First-principles data

At the r2SCAN+rVV10 level, I-42d CuInS2(110) on F-43m SiGe(110) shows an interface dipole of -0.14 eV. According to r2SCAN+rVV10, Pd2Ge(10-10) deposited on CuAlS2(101) has an interface dipole of -0.31 eV. According to r2SCAN+rVV10, the MgAl2Se4/HgI2 vdW heterojunction has an interface dipole of -0.046 eV. According to r2SCAN+rVV10, I-42d ZnSnAs2(101) on I-42d AgInSe2(101), fit 2 has an interface dipole of -0.39 eV.